{"formula": "ZB gallium monoarsenide", "case": "Fe interstitial (Fe_i), charge +2, spin 2, about C3v symmetry, nucleus: As with 4 Ga at 2.43 to 2.46 Å, 4.7 Å from the atom with the most spin, mean of 3 alike", "xc": "HSE06", "remark": "the isotropic part lacks core polarization; in a test radical the isotropic part was over 25% off the all-electron value", "A_iso(⁷⁵As) [MHz]": 2.67, "⁷⁵As dipolar hyperfine coupling A_dip (A∥ = A_iso + 2A_dip) [MHz]": 0.51}